## Pd13Sn2 (P-1)
hybrid DFT (HSE06) results
density of states within about 0.4 eV of the Fermi level: 0.628 states/eV per atom

## SnPt3Se8 (P-3m1, no. 164), Nb on the Pt site (site 1 of 2), substituted fraction x = 1/9
PET-MAD-S 1.6 (machine-learned potential) results
remark: doubtful: it includes the strain energy of another functional's geometry
substitution energy: -0.57 eV

## YTl2BiS4 (P2/m, no. 10), neutral Bi-on-Tl antisite defect (site 1 of 2), simulation box of 32 atoms
DFT (r2SCAN) results
mean outward shift of the defect site's first shell of neighbours: -0.137 Å
largest shift of a host atom: 0.188 Å

## Cs2K2HgAs2 (R-3m), neutral Hg-on-As antisite, 28-atom cell, from the pure elements
DFT (r2SCAN) results
defect formation energy: 1.96 eV

## Ta3GeN (Cmcm, no. 63), neutral vacant Ta site (17-fold site), simulation box of 30 atoms
mBEEF results
density of states within about 0.4 eV of the Fermi level: 0.453 states/eV per atom

## Y2HfGa2 (P4/mbm), (100) surface, 7.3 Å film
DFT (PBEsol) results
surface energy: 1.71 J/m²

## Ba2Sr2P2O (100) (I4/mmm, no. 139), 9.6 Å thin film
DFT (PBEsol) results
computed smallest direct gap: 0.750 eV

## SiBiTe3 (P-31m, no. 162), atomically thin sheet, layer count 1
DFT-LDA results
cleavage energy: 0.19 J/m²

## Ba2AgO4 (I4/mmm, no. 139)
MS-PBEl results
computed band gap: 0.00 eV

## Rb2CaSn (Cmcm, no. 63)
DFT (r2SCAN) results
volume: 52.1 Å³ per atom

## La2Al2PbGe3 (P3m1, no. 156)
DFT (r2SCAN) results
energy of formation: -0.51 eV per atom

## V3Ir (Fm-3m, no. 225)
hybrid DFT (HSE06) results
density of states within about 0.4 eV of the Fermi level: 0.396 states/eV per atom